{"formula": "Sb₂SeTe₂", "sg": "P-1", "case": "atomically thin sheet, 1L", "xc": "LAK", "remark": "doubtful: it includes the strain energy of another functional's geometry", "formation energy [eV atom⁻¹]": -0.04}
{"formula": "CoNbGe₂", "sg": "P4/nmm", "case": "(100) slab, t_film = 12.9 Å", "xc": "DFT-r2SCAN", "workfunction [eV]": 4.51}
{"formula": "La₂Sc₂Ge₂N", "sg": "I4/mmm", "case": "(100) slab, t_film = 10.9 Å", "xc": "r2SCAN+SOC", "density of states within about 0.2 eV of the Fermi energy [states/eV per atom]": 0.555}
{"formula": "GaAl₅As₃Sb₃", "sg": "Pm", "case": "neutral arsenic on the aluminum site (AsAl) (site 3 of 5), 48-atom host supercell", "xc": "DFT-HSE06", "theoretical largest Eg near the Fermi energy [eV]": 0.857, "theoretical gap between the highest occupied and lowest unoccupied levels [eV]": 0.857}
{"formula": "ordered Sc₀.₇₅Ga₀.₂₅N", "sg": "P-43m", "xc": "DFT-r2SCAN", "energy at which optical absorption first reaches 10 per micrometre [eV]": 3.620, "optical reflectance for 589 nm light [%]": 20.50, "RI at 589 nm": 2.655, "extinction coefficient κ (λ = 589 nm)": 0.000, "RI at 193 nm": 2.378, "extinction coefficient κ (λ = 193 nm)": 1.741}
{"formula": "D022 vanadium trialuminide", "case": "chromium at the vanadium position (Cr_V), 20% Cr substitution", "xc": "DFT-r2SCAN", "density of states within about 0.4 eV of the Fermi energy [states/eV per atom]": 0.295, "spin polarization P close to the Fermi level [%]": 11.50, "net spin magnetisation per cell [Bohr magnetons]": 1.133, "highest spin moment of any atom [Bohr magnetons]": 2.010}
{"formula": "ullmannite-type IrBiSe", "case": "tellurium at the bismuth position (TeBi), 1 out of 8", "xc": "DFT (LDA)", "remark": "doubtful", "substitutional energy [eV]": 0.03}
{"formula": "Hf3ZrS7Se", "sg": "Pm", "xc": "r2SCAN+D3(BJ)", "lattice constant a [Å]": 6.326, "unit cell dimension b [Å]": 3.656, "length of lattice vector c [Å]": 11.85}
{"formula": "WCrB", "sg": "Pnma", "xc": "DFT-PBEsol", "atomic volume [Å^3/atom]": 10.6}
{"formula": "In₂B₂PAs₃", "sg": "Cm", "case": "(010) slab, t_film = 5.6 Å", "xc": "DFT (LDA)", "ionization potential (IP) [eV]": 5.14}
{"formula": "TaWMo3N5", "sg": "P3m1", "case": "Cr substituting for W, 1 in 4", "xc": "DFT-HSE06", "density of states within about 0.4 eV of the Fermi energy [states/eV per atom]": 0.359, "spin polarization P close to the Fermi level [%]": -0.73, "highest spin moment of any atom [Bohr magnetons]": 2.693}
{"formula": "Ta₂Rh₅Ni", "sg": "Pbam", "case": "iron at the nickel position (FeNi), 1 out of 4", "xc": "DFT-HSE06", "remark": "doubtful", "net spin magnetisation per cell [Bohr magnetons]": 8.422}
{"formula": "InAu₃Sn₃", "sg": "R-3", "case": "(0001) slab, t_film = 11.9 Å", "xc": "DFT-HSE06", "workfunction [eV]": 4.35}
{"formula": "CuAlSTe", "sg": "Ama2", "xc": "DFT-HSE06", "theoretical Eg [eV]": 0.68}
{"formula": "Hf₂Ni₁₂P₇", "sg": "P-6", "case": "zirconium at the hafnium position (ZrHf) (18-fold site), 1 out of 4", "xc": "DFT-PBEsol", "density of states within about 0.4 eV of the Fermi energy [states/eV per atom]": 0.478}
{"formula": "La₈SnBi₃Te₄", "sg": "R-3m", "case": "neutral vacancy on the lanthanum sublattice (VLa) (next to 3 Bi and 3 Te), 32-atom host supercell", "xc": "DFT-r2SCAN", "density of states within about 0.4 eV of the Fermi energy [states/eV per atom]": 0.299}
{"formula": "ZrMnPt₂", "sg": "P4/mmm", "case": "neutral vacancy on the platinum sublattice (VPt), 32-atom cell, μi = μi(pure element)", "xc": "DFT-PBEsol", "formation energy [eV]": 2.99}
{"formula": "RbNaZnS2", "sg": "C2/c", "xc": "PET-OMAD-S (machine-learned potential)", "maximum zone-centre vibrational frequency of the computational cell [1/cm]": 323.5}
{"formula": "ScPdAu4", "sg": "C2/m", "case": "(010) surface, 17.3 Å film", "xc": "r2SCAN+D3(BJ)-ATM", "density of states within about 0.2 eV of the Fermi energy [states/eV per atom]": 0.404}
{"formula": "Rh₂In₃", "sg": "P-3m1", "case": "(0001) slab, t_film = 10.9 Å", "xc": "DFT-r2SCAN", "average nearest-neighbor distance [Å]": 2.729, "slab thickness d between the centres of the outermost atoms [Å]": 9.325, "shortest interatomic distance [Å]": 2.716}
{"formula": "TiMoSeTe₃", "sg": "P3m1", "case": "neutral vacancy on the tellurium sublattice (VTe) (site 2 of 6), 36-atom cell, μi = μi(pure element)", "xc": "optB88-vdW", "remark": "doubtful: it includes the strain energy of another functional's geometry", "formation energy [eV]": 0.05}
{"formula": "NiAl5", "sg": "I4/mcm", "case": "Si substituting for Al (10-fold site), 1 in 40", "xc": "DFT-PBEsol", "density of states within about 0.4 eV of the Fermi energy [states/eV per atom]": 0.295}
{"formula": "Ni5In", "sg": "Cmmm", "case": "(100) surface, 5.5 Å film", "xc": "AM05", "density of states within about 0.2 eV of the Fermi energy [states/eV per atom]": 1.634, "spin polarization P close to the Fermi level [%]": -63.74, "highest spin moment of any atom [Bohr magnetons]": 0.534}
{"formula": "CaRh₂GeP", "sg": "I4mm", "case": "(100) slab, t_film = 6.0 Å", "xc": "DFT-HSE06", "workfunction [eV]": 3.96}
{"formula": "LuCuSi", "sg": "P63/mmc", "xc": "DFT-r2SCAN", "density of states within about 0.4 eV of the Fermi energy [states/eV per atom]": 0.336}
{"formula": "Ru3Co2Ni2", "sg": "Cm", "case": "(010) surface, 5.1 Å film", "xc": "DFT-HSE06", "theoretical Eg [eV]": 0.00}
{"formula": "Zr₄Pd₄Cu₄Ga₂AlIn", "sg": "I-42m", "xc": "SevenNet-l3i5 (machine-learned potential)", "Hill-averaged shear modulus GH [GPa]": 20.56, "Hill Young's modulus EH [GPa]": 58.47, "maximum zone-centre vibrational frequency of the computational cell [1/cm]": 272.2, "energy of mixing ΔE_mix (reference states: Zr₂Pd₂Cu₂GaAl and Zr₂Pd₂Cu₂GaIn, both in space group P-4m2) [meV/atom]": -12.09, "ν_VRH": 0.422, "aggregate compressional wave velocity VP [km/s]": 4.268}
{"formula": "calcium dioxide", "sg": "C2/c", "case": "(010) slab, t_film = 3.5 Å", "xc": "DFT-PBEsol", "electron affinity (EA) [eV]": 2.30}
{"formula": "LaFeRuGe₂", "sg": "I-4m2", "case": "neutral vacancy on the germanium sublattice (VGe), 25-atom cell, μi = μi(pure element)", "xc": "PET-OMat-S (machine-learned potential)", "formation energy [eV]": 2.74}
{"formula": "calcium pyroniobate", "sg": "C2/m", "case": "(110) slab, t_film = 16.4 Å", "xc": "rev-vdW-DF2", "ionization potential (IP) [eV]": 6.77}
{"formula": "Ta₂AuAl", "sg": "P4mm", "case": "(110) slab, t_film = 6.0 Å", "xc": "HSEsol", "remark": "doubtful: it includes the strain energy of another functional's geometry", "surface energy [J m⁻²]": 2.25}
{"formula": "barium dicarbide", "sg": "C2/c", "xc": "DFT-r2SCAN", "atomic volume [Å^3/atom]": 23.4}